Calculated properties

monoclinic HfSn2SSe5 (Cm, no. 8), ultrathin sheet, 1 layer; rev-vdW-DF2 (remark: doubtful); CBM depth below vacuum: 5.7 eV
orthorhombic CaF2 (Pmc2_1, no. 26), (010) facet, 4.2 Å film; DFT-PBE; CBM depth below vacuum: 2.6 eV